Computed values

Task: estimate the PBE result for Ti6GaBSb (P-6, No. 174) (16 GPa).
Answer: density of states within about 0.2 eV of the Fermi energy 0.616 states/eV per atom

Task: estimate the PBEsol result for ScNiZn2 (Fm-3m).
Answer: mean atomic volume 14.2 Å3/atom

Task: estimate the optB86b-vdW result for V2STe2 (P-6m2, No. 187) (magnetic moments reversed on every other (0001) plane).
Answer: density of states within about 0.4 eV of the Fermi energy 0.668 states/eV per atom, spin polarisation of the electronic states near the Fermi level -27.45 % and maximum site-projected spin moment 1.046 μB

Task: estimate the PBEsol result for BaIn2Al2 (Imm2, No. 44) ((001) plane strained biaxially by +3.6%, remaining dimensions unchanged).
Answer: mean distance to the closest neighbouring atom 2.974 Å, d_min(Al–first shell) 2.760 Å and longest Al bond length in the first coordination shell 2.932 Å

Task: estimate the LDA result for Ge4Se3Te (Pm, No. 6).
Answer: directional harmonic mean hole mass ⟨1/mh*⟩⁻¹ 0.362 m0

Q: What does PET-MAD-S 1.6 (machine-learned potential) give for LuYAl2O6 (R32, No. 155) ((10-10) in-plane biaxial strain of +0.5%) (remark: doubtful: the cells may differ in a second way, such as a distortion that only some of them made, so their differences needn't come from the stated change)?
A: The mean atomic volume is 10.0 Å3/atom.

Q: What does LDA give for HfTiGe2 (Cmmm)?
A: The formation energy from the elements is -0.55 eV/atom.

Q: What does PBE0@PBE give for InAlO3 (Cm, No. 8) ((001) in-plane biaxial strain of -1%)?
A: The calculated minimum direct band gap is 4.429 eV.

Task: estimate the MACE-MPA-0 (machine-learned potential) result for MgCd2HgS4 (P1, No. 1) (ordered, space group P1, 67% unlike pairs).
Answer: polycrystalline shear modulus in the Voigt-Reuss-Hill approximation 14.76 GPa, modulus of elasticity (Hill average) 40.30 GPa, Γ-point frequency of the computational cell's topmost phonon branch 316.6 1/cm, total energy with respect to the Cm-ordered phase -0.784 meV/atom, Poisson's ratio (Voigt–Reuss–Hill average) 0.365 and polycrystalline P-wave velocity 3.856 km s⁻¹

Task: estimate the MACE-MPA-0 (machine-learned potential) result for In2PAs (R-3m).
Answer: mean atomic volume 22.2 Å3/atom

Q: What does PBEsol give for Ta3WC2N2 (Cm, No. 8) ((100) in-plane biaxial strain of -1.2%)?
A: The mean atomic volume is 10.4 Å3/atom.

Task: estimate the PBE0@PBE result for Bi3Te2Se (P3m1, No. 156) ((0001) in-plane biaxial strain of -2.4%) (remark: doubtful: the step to a band edge, which was taken from another method's bands, may not hold here).
Answer: calculated band-gap energy 0.92 eV

Q: What does PBE+U give for BaSnTi2O6 (Amm2)?
A: The electron effective mass m* is 0.96 m0.

Task: estimate the PBE result for a two-dimensional (2D) nanosheet of ScSbSeTe2 (in-plane εxx = εyy = +2.4%) (remark: without LO-TO splitting).
Answer: top zone-centre optical mode 222 1/cm

Q: What does GFN1-xTB (tight binding) give for Ge5C7 (P3m1, No. 156)?
A: The softest optical mode frequency at q = 0 (negative if unstable) is 41.95 1/cm.

Q: What does PET-OMat-S (machine-learned potential) give for Cd2ZnS2Se (I-4m2, No. 119)?
A: The mean atomic volume is 25.2 Å3/atom.

Task: estimate the PBE result for GeHfO4 (Cmmm).
Answer: electron effective mass m* 0.33 m0

Task: estimate the PET-OMat-S (machine-learned potential) result for FeSi-type RuSi.
Answer: softest optical mode frequency at q = 0 (negative if unstable) 132.1 1/cm

Q: What does PBEsol give for Ca3HfTi2O9 (P-3m1, No. 164)?
A: The electron effective mass m* is 0.61 m0.

Q: What does r²SCAN give for Sn3Al (P4/mmm, No. 123) (remark: doubtful: the cell's symmetry or starting geometry may have kept it from a lower structure)?
A: The density of states within about 0.2 eV of the Fermi energy is 0.489 states/eV per atom and the Fermi-surface average of vF is 11.38 10⁵ m/s.

Q: What does PET-OMAD-S (machine-learned potential) give for AuScSe2 (P3m1, No. 156)?
A: The mean atomic volume is 25.0 Å3/atom.

Task: estimate the MACE-MPA-0 (machine-learned potential) result for PbSrHfSnO6 (Pmmm, No. 47) (remark: without LO-TO splitting).
Answer: top zone-centre optical mode 763 1/cm

Task: estimate the PBEsol result for Ca3Pb (Pm-3m, No. 221) ((110) in-plane biaxial strain of +1%).
Answer: mean atomic volume 31.7 Å3/atom

Task: estimate the rSCAN result for a two-dimensional (2D) nanosheet of GeSSe (remark: doubtful).
Answer: ionization energy 6.16 eV